Calculated properties

Formula; Symmetry; Case; Functional; Remark; Energy of formation [eV]
Pb4Cd3S7; Cm; neutral Cd vacancy (site 3 of 3), 42-atom cell, from the pure elements; PBEsol; -; 2.2
InGa₂AlAs₄; Pmm2; neutral missing gallium atom (site 3 of 3), 32-atom simulation cell, with respect to the elemental phases; HSE06; doubtful: it includes the strain energy of another functional's geometry; 4.3
ScNiNO; Pmmm; neutral H interstitial, 32-atom cell, from the pure elements; LDA; doubtful: it includes the strain energy of another functional's geometry; 0.2
TaNb₁₄Ir; Cmmm; neutral missing niobium atom (site 3 of 6), 32-atom simulation cell, with respect to the elemental phases; r2SCAN; -; 3.3
La₂Rh₄CuSn₃; P4̄m2; neutral missing lanthanum atom, 30-atom simulation cell, with respect to the elemental phases; HSE06; doubtful: it includes the strain energy of another functional's geometry; 4.4
Ti3Ir2Pd; P4/mmm; neutral Ti-on-Pd antisite, 24-atom cell, from the pure elements; r2SCAN; -; 1.3
ordered Ga₀.₈₇₅Al₀.₁₂₅Sb; Pmm2; neutral missing gallium atom (site 3 of 5), 32-atom simulation cell, with respect to the elemental phases; r2SCAN; -; 2.4
MgLa5Sc2; I4mm; neutral Sc-on-Mg antisite, 32-atom cell, from the pure elements; r2SCAN; -; 0.3
Au₁₃Ag₃; Amm2; neutral missing silver atom (next to 2 Ag and 10 Au), 32-atom simulation cell, Au-rich chemical potentials; r2SCAN; -; 0.5
InAl₅As₅Sb; Pm; neutral antisite arsenic on the aluminum sublattice (site 5 of 5), 24-atom simulation cell, with respect to the elemental phases; HSE06; doubtful: it includes the strain energy of another functional's geometry; 2.6
RbTlClBr; P4/mmm; neutral missing rubidium atom, 32-atom simulation cell, with respect to the elemental phases; r2SCAN; -; 4.6
TaWSi; Pnma; neutral missing tungsten atom, 24-atom simulation cell, with respect to the elemental phases; r2SCAN; -; 0.9